compound & symmetry & system & functional & remark & result \\
\hline
ordered Hf$_{0.5}$Zr$_{0.5}$O$_{2}$ & Pc & H$_{i}$-Sc$_{Hf}$, polar orthorhombic phase, Hf and Zr in alternate (001) planes, charge +1, spin 1/2, about C1 symmetry, nucleus: Zr with 7 O at 2.02 to 2.28 Å, 2.28 Å from the atom with the most spin & r2SCAN on HSE06 geometries & - & quadrupolar coupling constant of ⁹¹Zr -33.4 MHz; Voronoi spin population of the atom -0.009 electrons \\
gas-phase adduct of Ta(OH)$_{3}$I$_{2}$ with H$_{2}$O preceding protonolysis to Ta(OH)$_{4}$I and HI & - & total electron spin 0 & r2SCAN-D4//ωB97X-D3(BJ) & not checked against measurements & relative enthalpy at 298 K (vs. separated reactants) -57.4 kJ mol⁻¹ \\